r²SCAN gives PbHg2ZnS4 in I-42m (on the lattice of CdHg2ZnS4) (remark: without LO-TO splitting) a highest phonon wavenumber at q = 0 (without LO–TO splitting) of 336 1/cm.
GGA-PBEsol gives Tl3AsO4 (thallium(I) arsenate) in P63 (remark: without LO-TO splitting) a highest phonon wavenumber at q = 0 (without LO–TO splitting) of 772 1/cm.
PET-OMat-S (machine-learned potential) predicts that FeCo2Pb in Fm-3m (cell parameters taken from FeCo2Ge) (remark: without LO-TO splitting) has a highest phonon wavenumber at q = 0 (without LO–TO splitting) of 278 1/cm.
r²SCAN predicts that Sr3SSe2 in P-3m1 (uniaxially strained by +1% along [1-100], zero transverse strain) (remark: without LO-TO splitting) has a highest phonon wavenumber at q = 0 (without LO–TO splitting) of 232 1/cm.
MACE-MPA-0 (machine-learned potential) gives AuInGeO4 in I-4 (on the lattice of AgInGeO4) (remark: without LO-TO splitting) a highest phonon wavenumber at q = 0 (without LO–TO splitting) of 725 1/cm.
r2SCAN+rVV10 gives ZrHfGeS6 in P3m1 (remark: without LO-TO splitting) a highest phonon wavenumber at q = 0 (without LO–TO splitting) of 377 1/cm.
r²SCAN gives HfPbO4 in Pmmm (remark: without LO-TO splitting) a highest phonon wavenumber at q = 0 (without LO–TO splitting) of 736 1/cm.
PET-OMat-S (machine-learned potential) predicts that PbSnAs2 in I-42d (cell parameters taken from CdSnAs2) (remark: without LO-TO splitting) has a highest phonon wavenumber at q = 0 (without LO–TO splitting) of 233 1/cm.